{"compound": "AlVO4", "space_group": "F-43m", "system": "at 4.5 GPa", "method": "HSE", "mean atomic volume [Å³ per atom]": 20}
{"compound": "Y2GaCu3O6", "space_group": "C2/m", "method": "GGA-PBEsol", "remark": "doubtful: it relaxed to a cell whose proportions differ from the given one's by over 8%", "mean atomic volume [Å³ per atom]": 14}
{"compound": "BaZn2Sn", "space_group": "R-3m", "method": "GGA-PBEsol", "mean atomic volume [Å³ per atom]": 26}
{"compound": "BeCd2ZnTe4", "space_group": "I-4", "method": "MS-B86bl", "mean atomic volume [Å³ per atom]": 30}
{"compound": "MoCoRh5Al", "space_group": "Pmmm", "method": "GGA-PBEsol", "mean atomic volume [Å³ per atom]": 13}
{"compound": "InGaSn2", "space_group": "P4/mmm", "method": "r2SCAN+D3(BJ)", "remark": "doubtful: it relaxed to a cell whose proportions differ from the given one's by over 8%", "mean atomic volume [Å³ per atom]": 24}
{"compound": "A15 Mo3Ge", "method": "rMS-RPBEl", "mean atomic volume [Å³ per atom]": 15}
{"compound": "LaOsSi3", "space_group": "I4mm", "method": "r²SCAN", "mean atomic volume [Å³ per atom]": 18}
{"compound": "SrCa3S4", "space_group": "P4/mmm", "system": "under uniaxial strain of -0.75% in the [110] direction", "method": "GGA-PBEsol", "mean atomic volume [Å³ per atom]": 23}
{"compound": "Cs3AuCl2", "space_group": "I4/mmm", "method": "MACE-MPA-0 (machine-learned potential)", "mean atomic volume [Å³ per atom]": 45}
{"compound": "ZrAuCu4", "space_group": "P6/mmm", "method": "SevenNet-l3i5 (machine-learned potential)", "mean atomic volume [Å³ per atom]": 15}
{"compound": "In3AsSb2", "space_group": "P3m1", "method": "HSE", "mean atomic volume [Å³ per atom]": 33}
{"compound": "ZnMoN2", "space_group": "P6_3/mmc", "method": "GGA-PBEsol", "mean atomic volume [Å³ per atom]": 10}
{"compound": "AuS", "space_group": "C2/m", "method": "LDA", "remark": "doubtful: it relaxed to a cell whose proportions differ from the given one's by over 8%", "mean atomic volume [Å³ per atom]": 19}
{"compound": "CsRbKNaS2", "space_group": "Pmm2", "method": "r²SCAN", "mean atomic volume [Å³ per atom]": 32}
{"compound": "W3GeSi2", "space_group": "P4/mmm", "method": "r²SCAN", "mean atomic volume [Å³ per atom]": 14}
{"compound": "MgB2GeN4", "space_group": "I-42m", "method": "TM", "mean atomic volume [Å³ per atom]": 8}
{"compound": "Ba2Sr2CuPdO4Se2", "space_group": "I-4m2", "method": "GGA-PBEsol", "mean atomic volume [Å³ per atom]": 19}
{"compound": "Ti2MoAu", "space_group": "Fm-3m", "method": "GGA-PBEsol", "mean atomic volume [Å³ per atom]": 16}
{"compound": "Ir2As2TeSe", "space_group": "P2_1", "method": "GGA-PBEsol", "mean atomic volume [Å³ per atom]": 19}
{"compound": "AgCuIn2Te4", "space_group": "I-4", "method": "GGA-PBEsol", "mean atomic volume [Å³ per atom]": 31}
{"compound": "SrCaBi4O8", "space_group": "Cm", "system": "(100) biaxial strain, ε = -1.2%", "method": "r2SCAN+D3(BJ)", "mean atomic volume [Å³ per atom]": 17}
{"compound": "Cs2MgSnCl6", "space_group": "Fm-3m", "method": "HSE", "mean atomic volume [Å³ per atom]": 30}
{"compound": "TaRuCo", "space_group": "P63/mmc", "system": "+1.5% uniaxial strain along [0001]", "method": "MACE-MPA-0 (machine-learned potential)", "mean atomic volume [Å³ per atom]": 14}
{"compound": "BaMnSO", "space_group": "P2_1/m", "system": "(010) biaxial strain, ε = +1%", "method": "HSE", "mean atomic volume [Å³ per atom]": 21}
{"compound": "CdHg2ZnTe4", "space_group": "P-4m2", "method": "PBEsol+D3", "mean atomic volume [Å³ per atom]": 32}
{"compound": "K2Te5", "space_group": "C2/m", "method": "LDA", "mean atomic volume [Å³ per atom]": 34}
{"compound": "CaCu2In", "space_group": "P4/mmm", "method": "PET-OMAD-S (machine-learned potential)", "mean atomic volume [Å³ per atom]": 19}
{"compound": "Li2AlRhO4", "space_group": "P2/m", "method": "PET-OMat-S (machine-learned potential)", "mean atomic volume [Å³ per atom]": 9}
{"compound": "MoTi5N6", "space_group": "P4/mmm", "method": "GFN1-xTB (tight binding)", "mean atomic volume [Å³ per atom]": 9}
{"compound": "La2Hf2O7", "space_group": "C2/m", "method": "r²SCAN", "mean atomic volume [Å³ per atom]": 18}
{"compound": "BaSrCaMoO6", "space_group": "F-43m", "method": "HSE", "mean atomic volume [Å³ per atom]": 14}